Within r²SCAN, a neutral Ga vacancy (next to 3 Ag and 9 Ga) in AgGa3Al (space group P63mc) (40-atom cell, from the pure elements) (remark: doubtful) is found to have an E_f of 0.2 eV. Sr2TeSeV4O16 (space group C2/m) was studied in r²SCAN, where its optical transition energy (median) equals 5.838 eV. A Sn atom occupying an In lattice site (SnIn) (6-fold site) in intermetallic CsIn3 (space group F222) (1 in 18) was studied in r²SCAN, where its lattice parameter along the a axis equals 10.16 Å, its b lattice parameter equals 10.13 Å, its length of lattice vector c equals 16.89 Å, its mean dopant–neighbour distance over the 6 closest atoms equals 3.114 Å and its relative change in volume per atom equals 1.216 %. Within PBEsol, Sr2GeSe4 (space group Ama2) is found to have an E_f of -1.3 eV per atom. Within PBEsol, a Hf atom occupying a Zr lattice site (HfZr) in C15 ZrMo2 (1 in 8) is found to have a mean density of states in a window of roughly ±0.4 eV centred on EF of 0.621 states/eV per atom. Within PBEsol, a P atom occupying a C lattice site (PC) in La5Pb3C (lanthanum lead carbide) (space group P63/mcm) (1 in 4) is found to have a mean density of states in a window of roughly ±0.4 eV centred on EF of 0.900 states/eV per atom. Within r²SCAN, Cs2Zn3Cd5P2As4 (space group Fmm2) (remark: doubtful: the cell and its end members may not have kept one structure) is found to have a CsZn4PAs2–CsCd4PAs2 mixing energy (P4/mmm endmembers as reference) of 32.03 meV/atom. A Na atom occupying a Mn lattice site (NaMn) (next to 3 Al and 9 Mn) in γ2-Mn5Al8 (space group R3m) (1 in 10) was studied in r²SCAN, where its lattice parameter along the a axis equals 13.04 Å, its length of lattice vector c equals 7.863 Å, its mean dopant–neighbour distance over the 12 closest atoms equals 2.801 Å and its relative change in volume per atom equals 3.660 %. A neutral native Rb interstitial (Rb(i)) in Rb2PdCl3I (space group Amm2) (28-atom cell, from the pure elements) was studied in HSE06 (remark: doubtful: it includes the strain energy of another functional's geometry), where its E_f equals -1.2 eV. A neutral Cr vacancy (next to 3 Cr, 5 Mo and 6 W) in WMoCr (space group P3m1) (36-atom cell) was studied in PBEsol, where its mean density of states in a window of roughly ±0.4 eV centred on EF equals 0.642 states/eV per atom. The (110) surface of Pb2CdSnTe4 (space group P4mm) (6.3 Å film) was studied in LDA, where its VBM depth below vacuum equals 4.7 eV. Ni8P (nickel phosphide) (space group I4/mmm) was studied in PBEsol, where its average volume per atom equals 10 Å^3/atom.